{"formula": "LaY2AlC", "sg": "P4/mmm, no. 123", "xc": "r²SCAN", "resistivity × MFP, worst axis [×10⁻¹⁶ Ω m²]": 108}
{"formula": "PrAlGe", "sg": "I41md, no. 109", "xc": "r²SCAN", "resistivity × MFP, worst axis [×10⁻¹⁶ Ω m²]": 244}
{"formula": "Co2PdPtGe2", "sg": "P4mm, no. 99", "xc": "r²SCAN", "resistivity × MFP, worst axis [×10⁻¹⁶ Ω m²]": 51.8}
{"formula": "SmAuSn", "sg": "P63mc, no. 186", "xc": "r²SCAN", "resistivity × MFP, worst axis [×10⁻¹⁶ Ω m²]": 168}